Ca2 Hf1 O6 Ru1 (C2/m, no. 12)
functional: vdW-DF2
E_f: -2.96 eV per atom